Within r2SCAN ΔSCF on r2SCAN+rVV10 geometries, a surface Hf atom (bonded to 6 O, and to Cl of the adsorbate; 1.2 Å below the adsorbate-free surface's top heavy atom; one of 2 alike) beside the adsorbed product of the step HfCl3* → HfCl2* + Cl* (earlier: HfCl4 dissociates at its bond to Cl) on bare monoclinic HfO2(-111) (coverage 0.76 per nm²) (remark: its lab check passed, but had no case like this; the product may have lower forms; less sure for a transition metal in a compound) is found to have a Hf 4f7/2 binding energy shift relative to the substrate peak of 0.17 eV, an initial-state term of ΔEB(Hf 4f7/2) relative to the substrate line of 0.14 eV and a relaxation contribution to the Hf 4f7/2 chemical shift with respect to the substrate peak of 0.03 eV.

A Hf atom (in C5H5Hf; bonded to 5 C, and to 3 O of the surface) of the adsorbed product of the step O-H* + (O)2Hf(C5H5)(NMe2)* → (O)3Hf(C5H5)* + HNMe2 (earlier: HfCp(NMe2)3 binds at O-H and loses NMe2 as HNMe2, then the grafted group loses NMe2 as HNMe2 to another O-H) on amorphous SiO2 with 4.1 OH per nm² (coverage 0.69 per nm²) was studied in r2SCAN ΔSCF on r2SCAN+rVV10 geometries (remark: not checked against measurements; one small patch, and a learned potential made the glass; the surface is metastable, as it has a lower form; the product may have lower forms; less sure for a transition metal in a compound), where its Hf 4f7/2 core-level shift relative to Hf bonded to 3 N and 5 C in gas-phase HfCp(NMe2)3 equals 2.30 eV, its initial-state part of the Hf 4f7/2 shift (relative to Hf bonded to 3 N and 5 C in gaseous HfCp(NMe2)3) equals 2.47 eV and its final-state (screening) part of the Hf 4f7/2 shift (relative to Hf bonded to 3 N and 5 C in gaseous HfCp(NMe2)3) equals -0.17 eV.

A Hf atom (bonded to 4 Cl, and to P of the surface) of intact adsorbed HfCl4 on pristine InP (110) facet (θ = 0.68 nm⁻²) was studied in PBEsol ΔSCF on r2SCAN+rVV10 geometries (remark: not checked against measurements; less sure, as electrons probably drifted into a level that the hole pulls down; less sure for a transition metal in a compound), where its Hf 4f7/2 chemical shift referenced to the hafnium atom bonded to 4 Cl in the free HfCl4 molecule equals -2.48 eV.